Simulation summary

| Compound | Space group | Functional | Remark | Result | experimental value |
|---|---|---|---|---|---|
| tetragonal ZnCN2 (100) grown on tetragonal Pb2ZrTiO6 (100) [perovskite (110)] | - | r²SCAN+rVV10 | - | smallest cross-interface atomic separation 1.91 Å | - |
| cubic O3SrTi | Pm-3m, No. 221 | DFT (r2SCAN) | - | rigidity modulus 122 GPa; tensile modulus 302 GPa | shear modulus = 116.78 GPa (perovskite, 298 K, Hill average of single-crystal elastic constants, ultrasonic pulse), Young's modulus = 267 GPa |
| cubic BAs (110) grown on tetragonal SnO2 (110) | - | r²SCAN+rVV10 | - | interfacial work of separation 1.31 J/m^2; smallest cross-interface atomic separation 1.39 Å; dipole potential step across the interface -0.925 eV | - |
| R-3m CaGa2As2(10-14) on Pm-3m SrTiO3(100) | - | r²SCAN+rVV10 | - | interfacial work of separation 1.19 J/m^2; smallest cross-interface atomic separation 2.17 Å; dipole potential step across the interface 0.133 eV | - |
| tetragonal AgCuGaInTe4 | I-4, No. 82 | DFT (r2SCAN) | - | K0 48 GPa | - |
| WSeTe/ZrS2 vdW heterojunction | - | r²SCAN+rVV10 with HSE06 band edges | unreliable, as it has next to no gap | CBM of WSeTe relative to ZrS2 1.32 eV | - |
| tetragonal Nb3B2 (110) grown on monoclinic Y2SiO5 (20-1) | - | r²SCAN+rVV10 | - | smallest cross-interface atomic separation 2.09 Å; dipole potential step across the interface 2.13 eV | - |
| R-3m RbTmS2(10-14) on P21/c As2Se3(010) | - | r²SCAN+rVV10 with HSE06 band edges | 4f levels left out | VBM of RbTmS2 relative to As2Se3 0.0305 eV; CBM of RbTmS2 relative to As2Se3 1.25 eV | - |
| orthorhombic GeF2 (011) grown on cubic GaN (110) | - | r²SCAN+rVV10 | - | interfacial work of separation 1.33 J/m^2; smallest cross-interface atomic separation 1.89 Å; dipole potential step across the interface 1.39 eV | - |
| PtSi contact on Si (100), with Al segregated at the interface | - | DFT (r2SCAN) | - | interface energy per unit area 0.633 J/m^2 | - |
| cubic GaSb (110)/cubic ZrO2 (110) | - | r²SCAN+rVV10 with HSE06 band edges | - | VBM of GaSb relative to ZrO2 3.51 eV; CBM of GaSb relative to ZrO2 -0.871 eV | - |
| bcc Na (110) grown on B20 PdGa (110) | - | r²SCAN+rVV10 | - | interfacial work of separation 1.42 J/m^2; smallest cross-interface atomic separation 2.78 Å; contact potential across the interface -1.88 eV | - |